First-principles data

formula	space group	system	method	mean P 2p3/2 binding energy with a core hole [eV]	range of the P 2p3/2 binding energies over the sites [eV]
orthorhombic NiSi$_{3}$P$_{4}$	Pmn2$_{1}$, no. 31	element: P	r2SCAN, with a core hole	129.37	0.16